{"compound": "Mn2Pd5Cu", "space_group": "No. 139", "method": "MACE-MPA-0 (machine-learned potential)", "lowest optical-branch frequency at the BZ center (negative for an imaginary mode) [cm^-1]": 61.71}